DFT results

VNb3O8 (space group C2/m) by SevenNet-0 (machine-learned potential) (remark: doubtful: the cell and its end members may not have kept one structure) => E_mix (ref. VO2 and NbO2, both Cmcm) -128.6 meV atom⁻¹
Sb2S3 (space group P2_1/c), 2D slab, 1 layer by HSE06+D3 => calculated energy band gap 2.93 eV; vs measured: bulk Sb2S3 (orthorhombic, Pnma): band gap 1.7 eV (300 K)
GeC (space group P3m1), B_C center (site 4 of 5), 1 in 15 by MACE-MPA-0+D3(BJ) (machine-learned potential) => substitution energy E_sub 0.15 eV
PbSO3 (space group P2_1/m) by DFT (PBEsol) => formation energy from the elements -1.38 eV/atom; vs measured: PbSO3 (phase not stated): formation enthalpy -669.9 kJ/mol (298 K)